Simulation summary

Compound	Case	Method	Remark	Al 2p3/2 binding energy shift relative to the substrate peak [eV]
bare α-Al$_{2}$O$_{3}$ (0001) substrate	surface Al atom (bonded to 5 O; 1.5 Å below the adsorbate-free surface's top heavy atom) beside intact adsorbed MoF6, adsorbed at an areal density of 0.73/nm²	PBEsol ΔSCF on r2SCAN+rVV10 geometries	its lab check passed, but had no case like this; partly dissociated, with a bond stretched by over 18%; at best metastable, as a reacted form is lower; a bond of the surface opens	0.23